Calculated properties

At the PBEsol + Landauer transport level, the C54-TiSi2(001)/O (28.8 nm⁻²)/C54-TiSi2(001) junction (bottom layer first, close-packed atomic rows parallel, lattice parameters ordered a < b < c) (remark: the same calculation in r2SCAN missed its lab check on sharp joins of pure metals; an idealized interface; tunneling, so only an order of magnitude; its magnetic state is unsure; a lower structure may exist) shows an area-specific resistance of 723 fΩ m², a mean reflection coefficient for electrons of 99.7 % and a Landauer conductance per unit area of 0.001379 ×10¹⁵ S/m².

At the LAK + Landauer transport level, the Rh2Si-terminated MnP-type RhSi(101) / 7 atomic planes of N-terminated rock-salt TiN(111) / Rh2Si-terminated MnP-type RhSi(101) junction (listed from the bottom up, matched at 4:14:4 surface cells, strained by up to 3.8%, each crystal's close-packed rows turned from the last one's by 8° then 8°, the two leads aligned) (remark: the same calculation in r2SCAN missed its lab check on sharp joins of pure metals; an idealized interface; may not be converged; a lower structure may exist) shows an area-specific resistance of 11.3 fΩ m², a mean reflection coefficient for electrons of 69.5 % and a Landauer conductance per unit area of 0.06178 ×10¹⁵ S/m².

According to PBEsol + SOC + Landauer transport, the contact between the (0001) faces of hexagonal close-packed osmium and hexagonal close-packed ruthenium (bottom → top, ε_max = 0.6%, close-packed rows ∥) (remark: the same calculation in r2SCAN missed its lab check; an idealized interface) has an area-specific resistance of 0.0893 fΩ m², an average electron reflection coefficient, incident from the bottom Os of 4.81 %, a R̄ (incident from top Ru) of 18.8 % and a Landauer conductance per unit area of 1.323 ×10¹⁵ S/m².

According to PBEsol + SOC + Landauer transport, the bcc Mo(110) / C40 TaSi2(0001) junction (listed from the bottom up, matched at 11:4 surface cells, strained by up to 2.2%, each crystal's close-packed rows turned from the last one's by 11°) (remark: the same calculation in r2SCAN missed its lab check on sharp joins of pure metals; an idealized interface) has an area-specific resistance of 2.40 fΩ m², an average electron reflection coefficient, incident from the bottom Mo of 80.2 %, an averaged electron reflection probability from the overlying TaSi2 side of 31.7 % and a Landauer conductance per unit area of 0.2327 ×10¹⁵ S/m².

At the PBEsol + SOC + Landauer transport level, the fcc Ir(111) junction with an F areal density of 3.5 × 10¹⁸ m⁻² between the two Ir leads (layers listed bottom to top, parallel close-packed rows, the two electrodes aligned) (remark: the same calculation in r2SCAN missed its lab check on sharp joins of pure metals; an idealized interface) shows an area-specific resistance of 0.513 fΩ m², a mean reflection coefficient for electrons of 48.1 % and a Landauer conductance per unit area of 0.9388 ×10¹⁵ S/m².

According to LAK + Landauer transport, the Σ27 (115)[1-10] symmetric tilt grain boundary in CsCl-type RhAl (remark: the same calculation in r2SCAN missed its lab check on pure metals' clean boundaries) has an area-specific resistance of 5.09 fΩ m², a mean reflection coefficient for electrons of 69.2 % and a Landauer conductance per unit area of 0.1360 ×10¹⁵ S/m².

According to r2SCAN + Landauer transport, the fcc Ir(111)/hcp Ti(0001) (7 atomic layers)/fcc Ir(111) stack (bottom/middle/top, surface cell ratio 16:13:16, ε_max = 1.8%, in-plane rotation of close-packed rows between adjacent crystals 14° (lower interface), 14° (upper interface), twin-related leads) (remark: this method missed its lab check on sharp joins of pure metals; an idealized interface) has an area-specific resistance of 3.97 fΩ m², a mean reflection coefficient for electrons of 88.3 % and a Landauer conductance per unit area of 0.2223 ×10¹⁵ S/m².

According to LAK + Landauer transport, the Σ5 (210)[001] symmetric tilt grain boundary in rock-salt TaC (remark: the same calculation in r2SCAN missed its lab check on pure metals' clean boundaries) has an area-specific resistance of 2.32 fΩ m², a mean reflection coefficient for electrons of 70.9 % and a Landauer conductance per unit area of 0.3060 ×10¹⁵ S/m².